First-principles data

crystal  space group  system  experimental value  theory  remark  result
Mo3 Ti1  Immm, orthorhombic  -  -  r²SCAN  -  K0 226 GPa
pyrite-type palladium dinitride  Pa-3, cubic  Ru substitutional on Pd (RuPd), 1 out of 16  -  r²SCAN  -  unit cell dimension a 4.963 angstrom; avg. dopant–NN distance (6 neighbors) 2.095 angstrom; change in average atomic volume -3.177 %
Al2 Fe3 Si3  P-1, triclinic  Zn substitutional on Al (ZnAl) (15-fold site), 1 out of 8  -  HSE06  -  substitution energy E_sub 1.18 eV
F5 Sr1 Ti1  C2/c, monoclinic  Pb substitutional on Ti (PbTi), 1 out of 4  -  vdW-DF-cx  -  total magnetic moment per cell 2 μB; largest local spin magnetic moment μ_spin 0.884 μB
(110) Co1 Ge1 Mn1 Ti1 surface  F-43m, cubic  film thickness 6.1 Å  -  PBEsol  -  calculated Eg 0.00 eV
baddeleyite titanium(IV) oxide  -  Y substitutional on Ti (YTi), dopant: Y, 25%  undoped TiO2 (phase not stated): band gap = 3.2 eV (pure)  HSEsol  doubtful  calculated largest energy gap near the Fermi level 2.357 eV
Ca1 F12 Sb2  P-1, triclinic  freestanding sheet, 1L  -  MS1  -  calculated Eg 5.92 eV
Nb4Au  C2/m  (001) surface, 21.7 Å film  -  LDA  -  density of states within about 0.2 eV of the Fermi energy 0.945 states/eV per atom
Hg1 Pd5 Se1  P4/mmm, tetragonal  I substitutional on Se (ISe), 1 out of 4  -  PBEsol+DMFT  -  maximum dynamically screened moment of a d shell in the paramagnetic state 0.024 μB; highest instantaneous on-site magnetic moment of the d electrons 0.677 μB
Cs1 In3  I-4m2, tetragonal  -  -  HSE06  -  calculated largest energy gap near the Fermi level 0.214 eV; calculated occupied-unoccupied gap 0.214 eV
Al1 Fe1 Hf1 Pt1  F-43m, cubic  neutral Hf monovacancy (VHf), 32-atom supercell, referenced to the pure elements  -  SevenNet-0 (machine-learned potential)  -  defect formation enthalpy ΔHf 3.15 eV
Cu1 O1 Se1 Y1  P4/nmm, tetragonal  -  -  PBEsol  -  min. optical phonon freq. at Γ (imag. as negative) 62.65 cm⁻¹